Calculated properties

Nb2CuCo [P4/mmm, tetragonal] by MACE-MPA-0 (machine-learned potential) → shear modulus (Hill average) 47.63 GPa, Young's modulus (Hill average) 130.0 GPa, highest zone-centre vibration of the computed cell 189.2 cm⁻¹, Poisson's ratio (Hill average) 0.364, longitudinal speed of sound in a polycrystal 5.078 km/s, transverse speed of sound in a polycrystal 2.345 km/s
SnZnS2 [R3m, rhombohedral], -2.4% isotropic strain within the (0001) plane by DFT-LDA → energy relative to the unstrained cell 10.32 meV/atom, mean in-plane stress, positive in tension -3.072 GPa